tetragonal Y₂Ni₄AlSi₃ (P4̄m2, tetragonal), (001) in-plane biaxial strain of +1.6%, no out-of-plane cell relaxation by PET-OMat-S (machine-learned potential) → E_strained − E_unstrained 6.477 meV atom⁻¹, direction-averaged in-plane stress σ_ip (positive for tension) 4.135 GPa
Heusler Co₂MnGa, ε_[110] = -2.4%, uniaxial by MACE-MPA-0 (machine-learned potential) → E_strained − E_unstrained 5.038 meV atom⁻¹, applied uniaxial stress (σ > 0 for tension) -5.468 GPa
η-uranic oxide, +3.6% shear deformation between [100] and [010] by r2SCAN meta-GGA → E_strained − E_unstrained 5.266 meV atom⁻¹, shearing stress 3.429 GPa
tetragonal Ba₂Cu₂AsSbF₂ (P4mm, tetragonal), (001) in-plane biaxial strain of +2.4%, no out-of-plane cell relaxation by r2SCAN meta-GGA (remark: doubtful) → E_strained − E_unstrained 9.556 meV atom⁻¹
triclinic Hf₃PtSe₈ (P1, triclinic), (001) in-plane biaxial strain of -3% by rev-vdW-DF2 → E_strained − E_unstrained 12.47 meV atom⁻¹, direction-averaged in-plane stress σ_ip (positive for tension) -2.892 GPa
cubic perovskite potassium metatantalate, +0.75% shear deformation between [110] and [001] by DFT (PBEsol) → E_strained − E_unstrained 0.224 meV atom⁻¹, shearing stress 0.746 GPa
trigonal Zr₂TiS₄Se₂ (P3m1, trigonal), ε_[112̄0] = +3%, uniaxial by rev-vdW-DF2 → E_strained − E_unstrained 6.470 meV atom⁻¹, applied uniaxial stress (σ > 0 for tension) 3.194 GPa
tetragonal RuAl₂ (I4/mmm, tetragonal), (100) in-plane biaxial strain of +1.5% by DFT (PBEsol) → E_strained − E_unstrained 6.015 meV atom⁻¹, direction-averaged in-plane stress σ_ip (positive for tension) 4.687 GPa